crystal; space group; case; method; remark; result
Li10N3Br; P-6m2, hexagonal; -; r²SCAN; -; volume 13 A^3/atom
W2TiMoS8; P3m1, trigonal; -; rVV10; -; volume 19 A^3/atom
Mg4AuCu; I422, tetragonal; -; PET-MAD-S 1.6 (machine-learned potential); -; "elastic stiffness coefficient c44 28.08 GPa; isotropic Poisson ratio (VRH) 0.335"
RhPt3; Pm-3m, cubic; -; PBEsol+DMFT; -; "long-time d-shell moment in the paramagnet (maximum over sites) 0.249 Bohr magnetons; largest unscreened (instantaneous) d-shell local moment 1.296 Bohr magnetons; mass enhancement factor 1.097"
ScInSb2S6; R3m, rhombohedral; (0001) biaxial strain, ε = +1.5%; r2SCAN+rVV10; -; strain perpendicular to the (0001) plane -1.237 %
Ti2As; I4/mmm, tetragonal; -; HSE06; -; formation energy per atom -1.0 eV per atom
La2Rh4NiPdB2; I4/mmm, tetragonal; -; WC; -; volume 15 A^3/atom
Cd2Si; Fm-3m, cubic; -; vdW-DF2; without LO-TO splitting; maximum zone-center phonon frequency (no LO-TO splitting) 102 cm^-1